Simulation summary

Within LAK on r²SCAN geometries, a Ga atom (bonded to 4 O; 2.44 Å from the defect) at interstitial H (charge +1; as a hydroxyl; nearest metals Ga at 2.4 Å, Zn at 2.5 Å, Zn at 2.6 Å, Zn at 3.1 Å and Ga at 3.2 Å) in In-Ga-Zn oxide (amorphous, 5:1:3 metal atomic ratio) (remark: such values missed their lab check; a learned potential made the glass; includes a lasting rearrangement of the glass) is found to have a NQCC C_Q for Ga-71 of 12.6 MHz.

Within r²SCAN with semicore states, a Ga atom (bonded to 4 O at 1.81 to 1.88 Å) (the lower in coupling of 2 such) in amorphous In-Ga-Zn oxide (In:Ga:Zn = 1:3:2) (defect-free, quenched sample 7) (remark: such values missed their lab check; a learned potential made the glass) is found to have a NQCC C_Q for Ga-71 of -13.5 MHz.

Within LAK on r²SCAN geometries, a Ga atom (bonded to 5 O; 3.65 Å from the defect) at an O vacancy (charge +2; the missing O was bonded to 1 In, 2 Ga and 1 Zn; nearest metals Ga at 2.3 Å, In at 2.4 Å, Ga at 2.5 Å, Ga at 2.8 Å and Zn at 2.9 Å) in amorphous-phase InGaZnO4 (remark: such values missed their lab check; a learned potential made the glass) is found to have a NQCC C_Q for Ga-71 of -15.3 MHz.

Within LAK on r²SCAN geometries, a Ga atom (bonded to 4 O; 3.94 Å from the defect) at an O vacancy (charge +2; the missing O was bonded to 1 In, 1 Ga and 1 Zn; nearest metals In at 2.2 Å, Zn at 2.3 Å, Ga at 2.8 Å, Zn at 3.1 Å and Zn at 3.4 Å) in amorphous In-Ga-Zn oxide (In:Ga:Zn = 1:1:4) (remark: such values missed their lab check; a learned potential made the glass) is found to have a NQCC C_Q for Ga-71 of -18.1 MHz.

Within DFT-r2SCAN, a Ga atom (bonded to 4 O; to 5 O without the defect; 2.16 Å from the defect) at an O vacancy (charge +2; the missing O was bonded to 1 In and 2 Ga; nearest metals In at 1.8 Å, Ga at 1.9 Å, Ga at 2.2 Å, Ga at 3.5 Å and Zn at 3.7 Å) in In-Ga-Zn oxide (amorphous, 1:2:1 metal atomic ratio) (remark: such values missed their lab check; a learned potential made the glass; includes a lasting rearrangement of the glass) is found to have a NQCC C_Q for Ga-71 of -11.0 MHz and an asymmetry ηQ of the quadrupole coupling tensor of 0.64.

A Ga atom (neighbours O at 1.83, 1.87 and 1.89 Å; H at 1.60 Å; nearest metal Ga at 3.14 Å; 1.6 Å from the defect) at interstitial H (charge -1; as H on metal; nearest metals Ga at 1.6 Å, In at 2.1 Å, Ga at 2.9 Å, Ga at 3.3 Å and Ga at 3.7 Å) in amorphous In-Ga-Zn oxide (In:Ga:Zn = 2:1:1) was studied in DFT-r2SCAN (remark: such values missed their lab check; a learned potential made the glass; usually not the lowest form at this charge; includes a lasting rearrangement of the glass), where its NQCC C_Q for Ga-71 equals -14.3 MHz and its asymmetry ηQ of the quadrupole coupling tensor equals 0.13.

Within DFT-r2SCAN, a Ga atom (bonded to 4 O at 1.82 to 1.84 Å) in amorphous InGaO_x (In/Ga = 1/5) (quenched structure 2, no defects) (remark: such values missed their lab check; a learned potential made the glass) is found to have a NQCC C_Q for Ga-71 of 12.5 MHz and an asymmetry ηQ of the quadrupole coupling tensor of 0.58.

A Ga atom (bonded to 4 O; 2.95 Å from the defect) at interstitial H (charge +1; as a hydroxyl; nearest metals In at 2.7 Å, In at 2.8 Å, In at 2.8 Å, Ga at 3.0 Å and In at 3.2 Å) in amorphous InGaO_x (In/Ga = 3/1) was studied in DFT-r2SCAN (remark: such values missed their lab check; a learned potential made the glass; includes a lasting rearrangement of the glass), where its NQCC C_Q for Ga-71 equals 17.8 MHz and its asymmetry ηQ of the quadrupole coupling tensor equals 0.44.

Within DFT-r2SCAN, a Ga atom (bonded to 5 O; 3.77 Å from the defect) at an O vacancy holding one H (charge -1; as H on metal; the missing O was bonded to 3 Ga; nearest metals Ga at 1.3 Å, Ga at 1.8 Å, Ga at 2.5 Å, Ga at 3.0 Å and Ga at 3.1 Å) in amorphous-phase Ga2O3 (remark: such values missed their lab check; a learned potential made the glass; metals trap two of the electrons, and in HSE06 such forms are almost never as stable as charge +1) is found to have a NQCC C_Q for Ga-71 of -14.9 MHz and an asymmetry ηQ of the quadrupole coupling tensor of 0.78.

A Ga atom (bonded to 4 O at 1.84 to 1.93 Å) in In-Ga-Zn oxide (amorphous, 1:3:6 metal atomic ratio) (quenched structure 3, no defects) was studied in DFT-r2SCAN (remark: such values missed their lab check; a learned potential made the glass), where its NQCC C_Q for Ga-71 equals 18.2 MHz and its asymmetry ηQ of the quadrupole coupling tensor equals 0.21.

Within DFT-r2SCAN, a Ga atom (bonded to 4 O; 3.31 Å from the defect) at an O vacancy holding one H (charge -1; as H on metal; the missing O was bonded to 3 Ga; nearest metals Ga at 1.5 Å, Ga at 1.7 Å, Ga at 1.9 Å, Ga at 3.3 Å and Ga at 3.5 Å) in amorphous GaZnO_x (Ga/Zn = 5/1) (remark: such values missed their lab check; a learned potential made the glass; metals trap two of the electrons, and in HSE06 such forms are almost never as stable as charge +1) is found to have a NQCC C_Q for Ga-71 of 23.3 MHz and an asymmetry ηQ of the quadrupole coupling tensor of 0.56.

A Ga atom (bonded to 5 O; 2.60 Å from the defect) at interstitial H (charge +1; as a hydroxyl; nearest metals Zn at 2.4 Å, Zn at 2.4 Å, Zn at 2.5 Å, Ga at 2.6 Å and Ga at 2.7 Å) in amorphous GaZnO_x (Ga/Zn = 1/1) was studied in LAK on r²SCAN geometries (remark: such values missed their lab check; a learned potential made the glass; includes a lasting rearrangement of the glass), where its NQCC C_Q for Ga-71 equals -16.7 MHz.

A Ga atom (bonded to 4 O; 3.72 Å from the defect) at an O vacancy holding one H (charge +1; as H on metal; the missing O was bonded to 2 Ga and 1 Zn; nearest metals Ga at 1.8 Å, Zn at 2.2 Å, Ga at 2.8 Å, Ga at 3.1 Å and Ga at 3.3 Å) in amorphous GaZnO_x (Ga/Zn = 2/1) was studied in DFT-r2SCAN (remark: such values missed their lab check; a learned potential made the glass; the sign means little, as η is near 1), where its NQCC C_Q for Ga-71 equals 21.1 MHz and its asymmetry ηQ of the quadrupole coupling tensor equals 0.95.

A Ga atom (bonded to 5 O; 3.75 Å from the defect) at an O vacancy (charge +2; the missing O was bonded to 1 In and 2 Ga; nearest metals Ga at 1.7 Å, Ga at 1.9 Å, In at 2.2 Å, In at 3.2 Å and Ga at 3.5 Å) in amorphous In-Ga oxide (In:Ga = 1:2) was studied in HSE06 on r²SCAN geometries (remark: such values missed their lab check; a learned potential made the glass), where its NQCC C_Q for Ga-71 equals 15.6 MHz.

Within HSE06 on r²SCAN geometries, a Ga atom (bonded to 6 O at 1.94 to 2.15 Å) in In-Ga-Zn oxide (amorphous, 3:1:2 metal atomic ratio) (quenched structure 2, no defects) (remark: such values missed their lab check; a learned potential made the glass) is found to have a NQCC C_Q for Ga-71 of 19.1 MHz.

Within HSE06 on r²SCAN geometries, a Ga atom (bonded to 4 O; 3.28 Å from the defect) at an O vacancy holding two H (charge 0; as two H on metals; the missing O was bonded to 3 In; nearest metals In at 1.9 Å, In at 2.2 Å, In at 2.3 Å, Zn at 2.9 Å and Zn at 3.2 Å) in In-Ga-Zn oxide (amorphous, 4:2:3 metal atomic ratio) (remark: such values missed their lab check; a learned potential made the glass; the sign means little, as η is near 1) is found to have a NQCC C_Q for Ga-71 of -17.8 MHz.